Simulation summary

PET-OMAD-S (machine-learned potential) predicts that monoclinic CrV3Zr4Ge4 (C2/m) has a wavenumber of the lowest-lying optical phonon at the Brillouin zone centre (negative if imaginary) of -103.2 1/cm.
DFT (r2SCAN) predicts that tetragonal HgZnBe2S4 (P-42m) (ε_biax = +1% in the (001) plane) (remark: without LO-TO splitting) has a highest optical phonon frequency at Γ of 527 1/cm.
hybrid DFT (HSE06) predicts that YHfAu4 (P4/mmm) has a N(E) within ~0.2 eV of EF of 0.197 states/eV per atom.
r²SCAN0 gives K2BaMo2O8 (R-3m) (-2% uniaxial strain along [1-100]) a theoretical smallest direct gap of 7.200 eV.
DFT (r2SCAN) gives orthorhombic Ge2Si (Imm2) a volume per atom of 21.8 Å^3/atom.
hybrid DFT (HSE06) gives orthorhombic PbZnCu2S2Se2 (Fmm2) a formation energy of -0.44 eV atom⁻¹.
r²SCAN+SOC predicts that rhombohedral Pb2AgLiI6 (R3) (at 4 GPa) has a volume per atom of 33.3 Å^3/atom.
MACE-MPA-0 (machine-learned potential) gives VW3CN3 (Amm2) a bulk modulus K of 394 GPa.
hybrid DFT (HSE06) predicts that orthorhombic B3N2As (C222) has a theoretical bandgap of 1.63 eV.
hybrid DFT (HSE06) predicts that Ti3Pt3SnSi2 (Imm2) has a theoretical smallest direct gap of 1.708 eV.
GFN1-xTB (tight binding) predicts that SnGe7Si4 (P1) (+1.6% biaxial strain in the (001) plane, other dimensions held) has a theoretical bandgap of 0.15 eV.
r²SCAN+D3(BJ) predicts that monoclinic AgBrCl (P2_1/m) has a N(E) within ~0.2 eV of EF of 0.724 states/eV per atom.